{"compound": "Cu₃Al", "space_group": "Pmmn", "system": "with the a axis shorter than b", "method": "PBEsol + defect scattering theory", "remark": "not checked against measurements", "residual resistivity per at.% of excess Cu (dilute limit, with Cu on Al's site as the compensating defect) [μΩ cm]": 2.66, "residual resistivity per at.% of excess Al (dilute limit, with Al on Cu's site as the compensating defect, at the 4e Cu site) [μΩ cm]": 2.46}